Q: What does optB88-vdW give for beta-GaSe?
A: The formation energy is -0.58 eV per atom.
Experimentally, GaSe (phase not stated) has a formation enthalpy of -145 kJ/mol (single crystal, 298.15 K, combustion and synthesis calorimetry).

Q: What does r²SCAN+U give for Ni16HfSi15O48 (P1)?
A: The formation energy is -2.36 eV per atom.

Task: estimate the r²SCANh result for Zr6ON5 (C2/m).
Answer: formation energy -2.06 eV per atom

Q: What does r2SCAN give for PrCu4Ag (F-43m)?
A: The formation energy is -0.16 eV per atom.

Task: estimate the r2SCAN result for Nb2ReB2 (P4/mbm).
Answer: formation energy -0.73 eV per atom

Task: estimate the r2SCAN result for Mg17Al11Si (Cm).
Answer: formation energy -0.01 eV per atom

Task: estimate the HSE06 result for InGaSnO5 (P2/m).
Answer: formation energy -1.75 eV per atom

Q: What does r²SCAN+rVV10 give for Cd3SeS2 (Fdd2)?
A: The formation energy is -0.76 eV per atom.